DFT results

r²SCAN+rVV10//rev-vdW-DF2 run on surface-bound CH2CHCH2 on the Ni-terminated (100) plane of delta-phase Ni2Si (unit-cell axes b < a < c), lateral cell area: 1.05 nm² (remark: not checked against measurements) finished: ΔE_f per adsorbate at 1.0 nm^-2 vs. CH4(g) and H2(g), mean = 2.17 eV, ΔE_f per adsorbate at 1.9 nm^-2 vs. CH4(g) and H2(g), mean = 2.16 eV, ΔE_f per adsorbate at 2.9 nm^-2 vs. CH4(g) and H2(g), mean = 2.19 eV, ΔE_f per adsorbate at 3.8 nm^-2 vs. CH4(g) and H2(g), mean = 2.31 eV, ΔE_f per adsorbate at 4.8 nm^-2 vs. CH4(g) and H2(g), mean = 2.65 eV, ΔE_f per adsorbate at 5.7 nm^-2 vs. CH4(g) and H2(g), mean = 2.97 eV
rev-vdW-DF2 run on an adlayer of (CH3)3CN on Si-terminated Mo5Si3(110), 1.68 nm² cell (remark: not checked against measurements) finished: adlayer energy of formation normalized per adsorbate, 4.2 adsorbates per nm², reference gases CH4, NH3 and H2 = 2.19 eV
optB88-vdW//rev-vdW-DF2 run on an adlayer of NH on Ru(10-15), 1.35 nm² cell finished: ΔE_f per adsorbate at 0.7 nm^-2 vs. NH3(g) and H2(g), mean = -0.66 eV, ΔE_f per adsorbate at 3.0 nm^-2 vs. NH3(g) and H2(g), mean = -0.64 eV, ΔE_f per adsorbate at 5.9 nm^-2 vs. NH3(g) and H2(g), mean = -0.51 eV, ΔE_f per adsorbate at 8.9 nm^-2 vs. NH3(g) and H2(g), mean = -0.34 eV, ΔE_f per adsorbate at 11.8 nm^-2 vs. NH3(g) and H2(g), mean = -0.12 eV, ΔE_f per adsorbate at 14.8 nm^-2 vs. NH3(g) and H2(g), mean = 0.09 eV
rev-vdW-DF2 run on an adlayer of SiF on Si-terminated CoSi2(111), 1.12 nm² cell (remark: not checked against measurements) finished: adlayer energy of formation normalized per adsorbate, 11.7 adsorbates per nm², reference gases HF, SiH4 and H2 = -1.36 eV